DFT results

HSE06 ΔSCF predicts that an O atom (bonded to 1 H at 0.98 Å, 1 Zn at 2.13 Å and 2 In at 2.20 to 2.32 Å; bonded to the added H; 7.3 Å into the amorphous In3GaZn2O8 from the interface) at an O vacancy with added 2 H (charge +4; 5.7 Å into the amorphous In3GaZn2O8 from the interface) in a stack of a-Al2O3-coated a-In3GaZn2O8 (remark: atoms' shifts narrowly missed their lab check; one small model of the interface; includes a wider rearrangement of the stack; the passivant doesn't stay bonded at the defect; the defect has rebonded away from its first site) has a core-level O 1s binding-energy shift (relative to the mean line inside the amorphous In3GaZn2O8 without the defect) of 2.13 eV.
r2SCAN predicts that cleavage along the (101) plane of tetragonal WSi2 (tungsten silicide) (I4/mmm) (C11b structure, cut between atomic planes 0.98 Å apart, with Si outermost on both sides) has a traction (at a rigid opening of 1.05 Å) of 26.9 GPa, a traction (at a rigid opening of 1.4 Å) of 12.2 GPa, a traction (at a rigid opening of 1.9 Å) of 4.54 GPa, a traction (at a rigid opening of 2.6 Å) of 2.00 GPa and a traction (at a rigid opening of 3.6 Å) of 0.70 GPa.
B2GP-PLYP-D3(BJ)//ωB97X-D3(BJ) gives the gas-phase dissociation TiCp(OH)2 → Ti(OH)2 + Cp (remark: not checked against measurements) a bond dissociation energy at 0 K of 4.06 eV.
r²SCAN+rVV10 + harmonic transition-state theory on rescaled r²SCAN geometries and vibrations predicts that H migration by the interstitial mechanism in VSi2 (P6222) (no tunneling, in the fastest direction, along [001]) (remark: not checked against measurements) has a log10 of the diffusivity in m²/s (100 °C) of -11.9, a log10 of the diffusivity in m²/s (400 °C) of -9.4, a log10 of the diffusivity in m²/s (800 °C) of -8.2, an activation energy of diffusion (Arrhenius slope at 400 °C) of 0.42 eV and a log10 of the diffusion prefactor D0 in m²/s (400 °C) of -6.2.
PBEsol ΔSCF on r²SCAN+rVV10 geometries gives a surface Mo atom (bonded to H and 10 Mo, and to C of the adsorbate; level with the adsorbate-free surface's top heavy atom) beside intact adsorbed CoCp2 on adsorbate-free Mo (110) facet (coverage 0.89 per nm²) (remark: its lab check passed, but had no case like this; partly dissociated, with a bond stretched by over 18%) a core-level Mo 3d5/2 binding energy (from the Fermi level, calibrated to one measured line) of 227.73 eV and a core-level Mo 3d5/2 binding-energy shift (relative to the substrate's own line) of -0.16 eV.
HSE06 gives the point defect Br_O in monoclinic hafnium(IV) oxide (P2_1/c) (on the O site with 3 Hf neighbours at a mean 2.08 Å, net spin 0 μB at charge +1 and 1 μB at charge 0) a transition level above valence band (+1/0) of 5.24 eV and a transition level below conduction band (+1/0) of 0.48 eV.
transition-state theory on r²SCAN+rVV10 gives Mo(CO)6 adsorbed on a full inhibitor layer of butylamine (bound by BuNH2 + OH* → C4H10N* + H2O; 3.6 per nm²), less one molecule per cell, on a-Al2O3 slab with 7.2 surface OH per nm² (1.11 nm² cell, gas at 10 Pa) (remark: not checked against measurements; one patch of a glass that a learned potential made; the slab has a lower form; with estimated vibrations) a log10 of the equilibrium fractional coverage by the intact molecule, ignoring reactions (250 °C) of -7.0.
HSE06 (relaxed in HSE06) gives the F_O defect in a-In-Ga-Zn-O with a cation ratio of In:Ga:Zn = 1:2:1 (at an O site originally bonded to Ga at 1.88 Å, Zn at 2.03 Å, Zn at 2.12 Å, In at 2.32 Å, Fermi level at the conduction band minimum, against ½F2 and ½O2) (remark: a learned potential made the glass; not checked against measurements; one site in one model; includes a lasting rearrangement of the glass) a formation energy (charge +1) of -0.55 eV and a formation energy (charge -1) of 0.34 eV.
PBE0-D3(BJ)/SMD//B3LYP-D4 predicts that the reaction in water with H2O2 and Zr(OH)3(OHf(OH)3) as reactants and Hf(OH)3(OOH) and Zr(OH)4 as products (undissociated molecules at 1 mol/L in pure water, no explicit solvent) (remark: checked against only a few measurements) has a Gibbs energy of reaction at 25 °C of 6.7 kJ/mol.
LAK on r²SCAN geometries gives a Ga atom (neighbours O at 1.85, 1.85 and 1.89 Å; H at 1.60 Å; nearest metal Zn at 2.89 Å; 1.6 Å from the defect) at interstitial H (charge -1; as H on metal; nearest metals Ga at 1.6 Å, Zn at 2.0 Å, In at 2.7 Å, Zn at 3.0 Å and Zn at 3.3 Å) in amorphous In-Ga-Zn oxide (In:Ga:Zn = 4:2:3) (remark: such values missed their lab check; a learned potential made the glass; usually not the lowest form at this charge; the sign means little, as η is near 1) a quadrupole coupling C_Q of ⁷¹Ga of 26.6 MHz and a field-gradient asymmetry η of 0.92.
PBE0-D3(BJ)//ωB97X-D3(BJ) gives the gas-phase ligand exchange ScCl3 + AlH(CH3)2 → ScHCl2 + Al(CH3)2Cl (remark: not checked against measurements) a reaction enthalpy at 298 K of 49.4 kJ/mol.
r²SCAN ΔSCF on r²SCAN+rVV10 geometries gives an O atom (in C2H3O2; bonded to C, and to In of the surface; one of 2 alike) of reacted acetic acid (split into C2H3O2 (on In) and H (on O)) on C-type (bixbyite) In2O3(111) without adsorbates (coverage 0.56 per nm²) (remark: other products may be lower) a core-level O 1s binding energy (from the vacuum level of the adsorbate-free surface, calibrated to one measured line) of 537.06 eV, a core-level O 1s binding-energy shift (relative to the substrate's own line) of 2.12 eV, an initial-state part of the O 1s shift (relative to the substrate's own line) of 0.78 eV and a final-state (screening) part of the O 1s shift (relative to the substrate's own line) of 1.34 eV.